First-principles data

According to r2SCAN+rVV10, a neutral missing In atom (v_{In}) in HgZnIn4Se8 (space group F-43m, #216) has a vacancy-induced change in total magnetic moment of 1 Bohr magnetons.